Computed values

Crystal & System & Method & Result \\
\hline
[Ir(OH)$_{4}$(H$_{2}$O)$_{2}$] (solvent: water) & oct., spin mult. 2 & B3LYP-D4/C-PCM with no outer waters & d(O–H) of the most positively charged hydrogen 0.974 Å; zero-point vibrational energy (ZPVE) 277.2 kJ/mol; CN of Ir 6 \\
aqueous [Ta(HPO4)(OH)4(H2O)]⁻ & octahedral, singlet, ligand bound by 1 phosphoryl O, protonated at phosphoryl O; ligand, in any protonation state: phosphate & B3LYP-D4/C-PCM with no outer waters & d(O–H) of the most positively charged hydrogen 0.970 Å; zero-point vibrational energy (ZPVE) 271.1 kJ/mol; CN of Ta 6 \\
aqueous [Ti(C3H3O4)2(OH)2(H2O)] & distorted octahedral, singlet, ligand bound by 3 carboxyl O, protonated at carboxyl O ×2; ligand, in any protonation state: malonate & B3LYP-D4/C-PCM with no outer waters & d(O–H) of the most positively charged hydrogen 0.979 Å; zero-point vibrational energy (ZPVE) 480.8 kJ/mol; CN of Ti 6 \\
aqueous [Cd(C2H7NO)(H2O)4]²⁺ & octahedral, singlet, ligand bound by 1 alcohol OH and 1 amine N, protonated at coordinated alcohol O; ligand, in any protonation state: ethanolamine & B3LYP-D4/C-PCM with no outer waters & d(O–H) of the most positively charged hydrogen 0.971 Å; zero-point vibrational energy (ZPVE) 514.9 kJ/mol; CN of Cd 6 \\
aqueous [La(OH)4(H2O)]⁻ & distorted trigonal bipyramidal, singlet & B3LYP-D4/C-PCM with no outer waters & d(O–H) of the most positively charged hydrogen 0.970 Å; zero-point vibrational energy (ZPVE) 169.6 kJ/mol; CN of La 5 \\
aqueous [Mo(OH)2(H2O)4]⁺ & octahedral, quartet & B3LYP-D4/C-PCM with no outer waters & d(O–H) of the most positively charged hydrogen 0.973 Å; zero-point vibrational energy (ZPVE) 322.8 kJ/mol; CN of Mo 6 \\
[Cd(HO$_{2}$)$_{2}$(H$_{2}$O)$_{4}$] (solvent: water) & octahedral, singlet, ligand bound by 2 O, protonated at O ×2; ligand, in any protonation state: peroxide & B3LYP-D4/C-PCM with no outer waters & d(O–H) of the most positively charged hydrogen 0.971 Å; zero-point vibrational energy (ZPVE) 337.5 kJ/mol; CN of Cd 6 \\
[Cu(C$_{2}$H$_{6}$O$_{2}$)(H$_{2}$O)$_{5}$]²⁺ in aqueous solution & octahedral, doublet, ligand bound by 1 alcohol OH, protonated at alcohol O and coordinated alcohol O; ligand, in any protonation state: ethylene glycol & B3LYP-D4/C-PCM with no outer waters & d(O–H) of the most positively charged hydrogen 0.973 Å; zero-point vibrational energy (ZPVE) 556.4 kJ/mol; CN of Cu 6 \\
aqueous [Fe(C6H5N3)(H2O)5]²⁺ & octahedral, quintet, ligand bound by 1 ring N, protonated at ring N; ligand, in any protonation state: benzotriazole & B3LYP-D4/C-PCM with no outer waters & d(O–H) of the most positively charged hydrogen 0.971 Å; zero-point vibrational energy (ZPVE) 604.8 kJ/mol; CN of Fe 6 \\
aqueous [CeF2(H2O)6]⁺ & dodecahedral, doublet & B3LYP-D4/C-PCM with no outer waters & d(O–H) of the most positively charged hydrogen 0.970 Å; zero-point vibrational energy (ZPVE) 373.2 kJ/mol; CN of Ce 8 \\
[Fe(C$_{2}$H$_{6}$O$_{2}$)(H$_{2}$O)$_{4}$]³⁺(aq) & octahedral, sextet, ligand bound by 2 alcohol OH, protonated at coordinated alcohol O ×2; ligand, in any protonation state: ethylene glycol & B3LYP-D4/C-PCM with no outer waters & d(O–H) of the most positively charged hydrogen 0.975 Å; zero-point vibrational energy (ZPVE) 490.6 kJ/mol; CN of Fe 6 \\
[Fe(H$_{3}$SiO$_{4}$)(H$_{2}$O)$_{5}$]²⁺ in aqueous solution & octahedral, sextet, ligand bound by 1 O, protonated at O ×3; ligand, in any protonation state: silicate & B3LYP-D4/C-PCM with no outer waters & d(O–H) of the most positively charged hydrogen 0.973 Å; zero-point vibrational energy (ZPVE) 451.2 kJ/mol; CN of Fe 6 \\